Simulation summary

Q: What does r2SCAN give for FePdSb4(010) [P21/c] (9.5 Å thick layer) (remark: doubtful: the cells may differ in a second way, such as a distortion that only some of them made, so their differences needn't come from the stated change)?
A: The surface energy is 0.63 J m⁻².

Task: estimate the PBEsol+D3 result for the (010) surface of LiCaGaN2 [P21/c] (3.4 Å film) (remark: doubtful: it includes the strain energy of another functional's geometry).
Answer: surface energy 1.66 J m⁻²

Task: estimate the HSEsol result for the (100) surface of BaCaZn [P4/nmm] (9.6 Å film) (remark: doubtful: it includes the strain energy of another functional's geometry).
Answer: surface energy 0.62 J m⁻²

Task: estimate the LDA result for Mg4ZrAg5(110) [P4/mmm] (9.0 Å thick layer) (remark: doubtful: it includes the strain energy of another functional's geometry).
Answer: surface energy 1.19 J m⁻²

Task: estimate the HISS+SOC result for the (11-20) surface of CsO3Br [R3m] (6.4 Å film) (remark: doubtful: it includes the strain energy of another functional's geometry).
Answer: surface energy 0.14 J m⁻²

Task: estimate the PET-OMat-S (machine-learned potential) result for La2Zn3Al6(10-10) [P-62m] (20.1 Å thick layer).
Answer: surface energy 1.09 J m⁻²

Q: What does PET-OMat-S (machine-learned potential) give for the (100) surface of CrGeO4 [I41md] (9.3 Å film)?
A: The surface energy is 0.75 J m⁻².

Q: What does HSE03 give for OsSbTe(010) [P21/c] (9.8 Å thick layer) (remark: doubtful: it includes the strain energy of another functional's geometry)?
A: The surface energy is 1.18 J m⁻².

Q: What does SevenNet-l3i5 (machine-learned potential) give for Zr5Fe4Rh(101) [P4/mmm] (9.3 Å thick layer)?
A: The surface energy is 1.94 J m⁻².

Q: What does PBEsol give for MnAu2Zn(110) [Fm-3m] (4.4 Å thick layer)?
A: The surface energy is 1.16 J m⁻².

Task: estimate the r2SCAN result for LiTlHgTe2(110) [C2/m] (8.6 Å thick layer).
Answer: surface energy 0.25 J m⁻²

Task: estimate the LDA result for HfTaSi(100) [P4/nmm] (7.6 Å thick layer) (remark: doubtful: it includes the strain energy of another functional's geometry).
Answer: surface energy 2.94 J m⁻²